DFT results

molecular O2 at an interstitial site in a-In2O3, site: beside a void, form at q = 0: triplet O2, metal bonds: none on either O
functional: HISS
remark: a learned potential made the glass; not checked against measurements, and a related check on crystals missed; one site in one model
transition level ε(-2/0) measured down from the CBM: 1.04 eV
transition level ε(-1/0) measured down from the CBM: 1.33 eV
transition level ε(-2/-1) measured down from the CBM: 0.75 eV

interstitial O2 in a-InGaZnO4 (cooling rate 270 K/ps), averaged over sites lining the voids
functional: HISS
remark: a learned potential made the glass; not checked against measurements, and a related check on crystals missed
transition level ε(-2/0) measured down from the CBM: 1.01 eV
transition level ε(-1/0) measured down from the CBM: 1.25 eV
transition level ε(-2/-1) measured down from the CBM: 0.74 eV